DFT results

According to DFT (r2SCAN), a Zn atom (bonded to 5 O at 2.02 to 2.12 Å) in amorphous 3:1:2 indium-gallium-zinc oxide (pristine structure from quench run 4) (remark: such values missed their lab check; a learned potential made the glass) has a QCC C_Q for Zn-67 of -18.0 MHz and a quadrupolar asymmetry parameter η_Q of 0.09.
According to HSE06 on r2SCAN geometries, a Zn atom (bonded to 4 O; 3.88 Å from the defect) at interstitial H (charge -1; as H on metal; nearest metals Ga at 1.6 Å, Zn at 1.9 Å, Zn at 2.6 Å, Ga at 2.7 Å and Ga at 3.1 Å) in amorphous 1:3:6 indium-gallium-zinc oxide (remark: such values missed their lab check; a learned potential made the glass; usually not the lowest form at this charge) has a QCC C_Q for Zn-67 of 20.9 MHz.
At the LAK on r2SCAN geometries level, a Zn atom (bonded to 4 O; 3.62 Å from the defect) at an O vacancy holding one H (charge +1; as H on metal; the missing O was bonded to 1 In, 1 Ga and 2 Zn; nearest metals Ga at 1.9 Å, In at 2.2 Å, Zn at 2.3 Å, Zn at 2.5 Å and Zn at 3.6 Å) in a-InGaZnO4 cooled at a rate of 270 × 10¹² K/s (remark: such values missed their lab check; a learned potential made the glass; includes a lasting rearrangement of the glass) shows a QCC C_Q for Zn-67 of 19.9 MHz.
At the LAK on r2SCAN geometries level, a Zn atom (bonded to 5 O; 3.26 Å from the defect) at interstitial H (charge +1; as a hydroxyl; nearest metals Ga at 2.5 Å, In at 2.5 Å, In at 2.6 Å, Ga at 2.7 Å and In at 2.8 Å) in amorphous 4:2:3 indium-gallium-zinc oxide (remark: such values missed their lab check; a learned potential made the glass; the sign means little, as η is near 1) shows a QCC C_Q for Zn-67 of 12.8 MHz.
At the DFT (r2SCAN) level, a Zn atom (bonded to 5 O; 2.44 Å from the defect) at interstitial H (charge +1; as a hydroxyl; nearest metals Zn at 2.2 Å, Zn at 2.3 Å, Zn at 2.4 Å, In at 2.8 Å and In at 2.9 Å) in amorphous 5:1:6 indium-gallium-zinc oxide (remark: such values missed their lab check; a learned potential made the glass) shows a QCC C_Q for Zn-67 of 13.4 MHz and a quadrupolar asymmetry parameter η_Q of 0.77.
At the HSE06 on r2SCAN geometries level, a Zn atom (bonded to 4 O; 3.16 Å from the defect) at interstitial H (charge -1; as a hydroxyl; nearest metals Ga at 2.5 Å, Zn at 2.6 Å, Zn at 2.6 Å, In at 2.6 Å and Zn at 2.7 Å) in amorphous 1:1:4 indium-gallium-zinc oxide (remark: such values missed their lab check; a learned potential made the glass; it may ionize in a larger cell; metals trap two of the electrons, and in HSE06 such forms are almost never as stable as charge +1) shows a QCC C_Q for Zn-67 of 12.6 MHz.
According to HSE06 on r2SCAN geometries, a Zn atom (bonded to 4 O; 3.82 Å from the defect) at interstitial H (charge +1; as a hydroxyl; nearest metals Zn at 2.3 Å, Zn at 2.4 Å, Zn at 2.4 Å, Zn at 2.6 Å and Zn at 2.6 Å) in amorphous In-Zn oxide (In:Zn = 1:3) (remark: such values missed their lab check; a learned potential made the glass; the sign means little, as η is near 1) has a QCC C_Q for Zn-67 of 18.1 MHz.
At the LAK on r2SCAN geometries level, a Zn atom (bonded to 3 O; to 4 O without the defect; 2.50 Å from the defect) at an O vacancy holding one H (charge +1; as H on metal; the missing O was bonded to 1 In and 3 Zn; nearest metals Zn at 1.8 Å, In at 2.1 Å, Zn at 2.3 Å, Zn at 2.5 Å and Zn at 3.6 Å) in amorphous In-Ga-Zn oxide (In:Ga:Zn = 1:1:2) (remark: such values missed their lab check; a learned potential made the glass) shows a QCC C_Q for Zn-67 of 49.0 MHz.
According to HSE06 on r2SCAN geometries, a Zn atom (bonded to 4 O; 3.96 Å from the defect) at interstitial H (charge +1; as a hydroxyl; nearest metals Zn at 2.4 Å, Zn at 2.5 Å, Zn at 2.5 Å, Zn at 2.6 Å and Zn at 2.6 Å) in amorphous Ga-Zn-O with Ga:Zn = 1:5 (remark: such values missed their lab check; a learned potential made the glass) has a QCC C_Q for Zn-67 of 24.5 MHz.
At the HSE06 on r2SCAN geometries level, a Zn atom (bonded to 4 O; 3.35 Å from the defect) at an O vacancy (charge +2; the missing O was bonded to 1 In and 2 Ga; nearest metals Ga at 2.2 Å, In at 2.6 Å, Ga at 3.0 Å, Zn at 3.4 Å and In at 3.5 Å) in amorphous 1:3:2 indium-gallium-zinc oxide (remark: such values missed their lab check; a learned potential made the glass; includes a lasting rearrangement of the glass) shows a QCC C_Q for Zn-67 of 19.5 MHz.
According to DFT (r2SCAN), a Zn atom (bonded to 5 O at 1.97 to 2.18 Å) in amorphous 2:2:1 indium-gallium-zinc oxide (pristine structure from quench run 8) (remark: such values missed their lab check; a learned potential made the glass) has a QCC C_Q for Zn-67 of 20.4 MHz and a quadrupolar asymmetry parameter η_Q of 0.60.
According to DFT (r2SCAN), a Zn atom (bonded to 5 O; to 4 O without the defect; 2.78 Å from the defect) at interstitial H (charge +1; as a hydroxyl; nearest metals In at 2.5 Å, In at 2.7 Å, In at 2.7 Å, Zn at 2.8 Å and Zn at 2.9 Å) in amorphous In-Zn-O with In:Zn = 1:1 (remark: such values missed their lab check; a learned potential made the glass; includes a lasting rearrangement of the glass) has a QCC C_Q for Zn-67 of 22.3 MHz and a quadrupolar asymmetry parameter η_Q of 0.81.
At the DFT (r2SCAN) level, a Zn atom (bonded to 3 O and 1 H; to 4 O without the defect; 1.71 Å from the defect) at an O vacancy holding one H (charge -1; as H on metal; the missing O was bonded to 1 Ga and 3 Zn; nearest metals Zn at 1.7 Å, Zn at 1.8 Å, Zn at 2.3 Å, Ga at 2.8 Å and In at 3.5 Å) in amorphous 1:2:1 indium-gallium-zinc oxide (remark: such values missed their lab check; a learned potential made the glass; metals trap two of the electrons, and in HSE06 such forms are almost never as stable as charge +1) shows a QCC C_Q for Zn-67 of 21.4 MHz and a quadrupolar asymmetry parameter η_Q of 0.68.
According to HSE06 on r2SCAN geometries, a Zn atom (bonded to 5 O; to 4 O without the defect; 3.60 Å from the defect) at an O vacancy holding one H (charge -1; as H on metal; the missing O was bonded to 3 In and 1 Zn; nearest metals In at 2.0 Å, In at 2.1 Å, Zn at 2.3 Å, In at 2.5 Å and Zn at 3.3 Å) in amorphous In-Ga-Zn oxide (In:Ga:Zn = 2:1:1) (remark: such values missed their lab check; a learned potential made the glass; it may ionize in a larger cell; metals trap two of the electrons, and in HSE06 such forms are almost never as stable as charge +1; includes a lasting rearrangement of the glass) has a QCC C_Q for Zn-67 of 21.2 MHz.
At the DFT (r2SCAN) level, a Zn atom (bonded to 4 O; to 5 O without the defect; 3.85 Å from the defect) at an O vacancy holding one H (charge +1; as H on metal; the missing O was bonded to 2 Ga and 1 Zn; nearest metals Ga at 1.7 Å, Zn at 2.9 Å, Ga at 3.0 Å, Zn at 3.4 Å and Zn at 3.4 Å) in amorphous Ga-Zn-O with Ga:Zn = 1:2 (remark: such values missed their lab check; a learned potential made the glass) shows a QCC C_Q for Zn-67 of -27.1 MHz and a quadrupolar asymmetry parameter η_Q of 0.89.
According to LAK on r2SCAN geometries, a Zn atom (bonded to 4 O at 1.86 to 2.11 Å) in amorphous In-Ga-Zn oxide (In:Ga:Zn = 2:1:2) (defect-free, quenched sample 4) (remark: such values missed their lab check; a learned potential made the glass) has a QCC C_Q for Zn-67 of -24.6 MHz.